Simulation summary

formula  symmetry  theory  mean bond length at the Se site for 5-fold coordination [Å]  mean bond length at the S site for 5-fold coordination [Å]
La4Se3SCl4  Pm  r2SCAN meta-GGA  3.176  3.130